DFT results

* Co2Fe [C2/c], +1.2% uniaxial strain along [010]: DFT-PBEsol cell volume per atom 10.7 Å3/atom